Simulation summary

formula & space group & case & method & work function [eV] \\
\hline
Er4Pt9Al24 & P-1 & (010) surface, ending in Al over PtAl2 & DFT (r2SCAN) & 4.30 \\